DFT results

tetragonal Sn2Ag2La (#139) by TM => density of states within about 0.2 eV of the Fermi level 0.268 states/eV per atom
hexagonal Ti2WC2Si (#194), Bi replacing Si (Bi_Si), substituted fraction x = 1/8 by DFT-HSE06 => density of states within about 0.4 eV of the Fermi level 0.350 states/eV per atom
MgCd6ZnSe8 (P-42m), neutral Cd vacancy (site 2 of 3), 32-atom cell, from the pure elements by r²SCAN+D4 => formation energy 3.93 eV
cubic V2Nb (#227), neutral H interstitial (H_i), 24-atom supercell, Nb-rich conditions by DFT-PBEsol => formation energy -0.77 eV
CN (Pnnm), (010) surface, 10.6 Å film by DFT (LDA) (remark: doubtful) => work function 4.58 eV
CuIr, thin film exposing the (110) face, t_film ≈ 8 Å, surface ∥ parent {110}_tet, Ag replacing the outermost Cu by DFT-HSE06 => work function 4.93 eV
cubic WMoBa2O6 (#225) by r²SCAN-L => volume 13.6 Å³/atom
orthorhombic NiIr (#59) by revTPSS => density of states within about 0.4 eV of the Fermi level 1.448 states/eV per atom
NbRh3 (Pm-3m) by vdW-DF3-opt1 => density of states within about 0.4 eV of the Fermi level 0.625 states/eV per atom
monoclinic CrCoS2Br2 (#11), 2D form, 2 layers thick by r²SCAN+rVV10 => largest spin moment on one atom 3.022 μB
Rh3CuNi4 (Cmmm) by DFT-PBEsol => density 10.71 g/cm³, mean distance to the nearest neighbour 2.528 Å, lattice constant a 7.085 Å, lattice constant b 7.301 Å, lattice constant c 3.638 Å, mean distance from Ni to its 12 nearest neighbours 2.553 Å
orthorhombic ZnTa2Ti2 (#69), (100) surface plane, 6.9 Å thin film by DFT-r2SCAN => mean distance to the nearest neighbour 2.707 Å, distance between the film's outermost nuclei 5.431 Å, shortest distance between two atoms 2.695 Å
tetragonal Zn4RuSc2 (#129), (100) surface plane, 13.4 Å thin film by r²SCAN+SOC => work function 4.08 eV
Sr2SbSnP (P21/m), (010) surface, 13.2 Å film by DFT-PBEsol => electron affinity 3.54 eV
monoclinic GaInSSe (#12), Ge replacing Ga (Ge_Ga), substituted fraction x = 1/6 by rVV10 => substitution energy 1.09 eV
hexagonal GaNiPtSc (#186), (10-10) surface plane, 10.8 Å thin film by DFT-r2SCAN => density of states within about 0.2 eV of the Fermi level 0.523 states/eV per atom
SiSn (I213), (001) surface, 3.6 Å film, hydrogen-capped by r²SCAN+SOC => ionization energy 4.90 eV
BaCN2 (R-3c), Al substituting for C, 1 in 12 by AM05 => net spin moment of the cell 0.999 μB, largest spin moment on one atom 0.183 μB
orthorhombic Cu4AgCa2As3 (#21), Se replacing As (Se_As) (4-fold site), substituted fraction x = 1/9 by DFT-HSE06 => density of states within about 0.4 eV of the Fermi level 0.198 states/eV per atom
tetragonal GaNi7P2 (#139), (100) surface plane, 7.2 Å thin film by WC => work function 4.44 eV
Ag6Al, (101) film, about 9 Å thick ({771} on the underlying cubic axes), with Au for the outermost Ag by DFT-PBEsol (remark: doubtful) => density of states within about 0.2 eV of the Fermi level 0.310 states/eV per atom
orthorhombic PtCoFe6 (#47), Ru replacing Co (Ru_Co), substituted fraction x = 1/4 by WC => density of states within about 0.4 eV of the Fermi level 0.832 states/eV per atom, spin polarisation near the Fermi level -32.43 %, net spin moment of the cell 72.25 μB, largest spin moment on one atom 2.799 μB
TiAl3-type InPd3 (#139), Pt replacing Pd (Pt_Pd) (site 1 of 2), substituted fraction x = 1/24 by r²SCAN+rVV10 => substitution energy 0.16 eV
orthorhombic In3B2PAs4 (#44), (100) surface plane, 7.6 Å thin film by mBEEF => work function 4.62 eV
rhombohedral ZnCo2Y (#160), (11-20) surface plane, 4.0 Å thin film by HISS (remark: doubtful: it includes the strain energy of another functional's geometry) => surface energy 1.42 J/m2
tetragonal IrCs2Cl4Br2 (#139), (100) surface plane, 7.4 Å thin film by N12 => net magnetic moment 0.11 μB/atom
orthorhombic RuY3Ba (#51) by DFT-HSE06 => density of states within about 0.2 eV of the Fermi level 0.730 states/eV per atom
NaClF2 (R-3m), (10-10) surface, 8.6 Å film by DFT-PBEsol => ionization energy 6.64 eV
TaRu3 (P63/mmc), (0001) surface, 6.5 Å film by PET-MAD-S 1.6 (machine-learned potential) => surface energy 2.64 J/m2
tetragonal TaSiGe2 (#115) by BEEF-vdW => volume 24.2 Å³/atom
inverse Heusler Fe2CoSi (F-43m), (110) surface, 3.9 Å film by BEEF-vdW => calculated band gap 0.00 eV
tetragonal IrFe7 (#139), (100) surface plane, 10.1 Å thin film by r²SCAN+rVV10 => density of states within about 0.2 eV of the Fermi level 0.693 states/eV per atom, spin polarisation near the Fermi level -60.69 %, largest spin moment on one atom 3.107 μB